Calculated properties

compound, case, method, remark, result
amorphous GaZnO_x (Ga/Zn = 1/2), "Ga atom (bonded to 4 O; 3.04 Å from the defect) at interstitial H (charge +1; as a hydroxyl; nearest metals Zn at 2.3 Å, Zn at 2.5 Å, Ga at 2.6 Å, Zn at 2.8 Å and Zn at 2.9 Å)", LAK on r2SCAN geometries, such values missed their lab check; a learned potential made the glass, ⁷¹Ga quadrupole coupling constant (C_Q) -11.8 MHz
free-standing 1T-HfS₂ monolayer with an B interstitial inside the layer, -, r2SCAN+rVV10, a carrier spreads over the cell; such values missed their lab check, E(1+/0) - E_VBM 1.37 eV; E_CBM - E(1+/0) 0.26 eV; (+1/0) transition level referenced to vacuum -5.34 eV; E(0/1−) - E_VBM 1.70 eV; E_CBM - E(0/1−) -0.08 eV; (0/-1) transition level referenced to vacuum -5.01 eV